Computed values

G-phase Nb6Co16Ge7 by r²SCAN => ΔE_f -0.2 eV per atom
CoNi (R-3m) by r²SCAN => ΔE_f 0.0 eV per atom
GdY3S3 (Pm-3m) by r²SCAN => ΔE_f -1.9 eV per atom
LiAgPb2F6 (lithium silver lead fluoride) (P2_1/c) by r²SCAN => ΔE_f -2.4 eV per atom